Computed values

cubic La₃Ge in No. 221
functional: r2SCAN
remark: doubtful
average v_F: 3.721 10⁵ m/s